DFT results

Q: What does r²SCAN+rVV10 give for the (010) facet of Cu2Rb2Te4Zr [C222, #21] (remark: may be polar)?
A: The surface energy per unit area is 0.77 J/m2.

Task: estimate the DD-r²SCANH with spin-orbit coupling result for Ba3Ge4Te [I4/mcm, #140].
Answer: difference between the lowest direct and fundamental band gaps (E_dir − Eg) in DD-r2SCANH 0.00 eV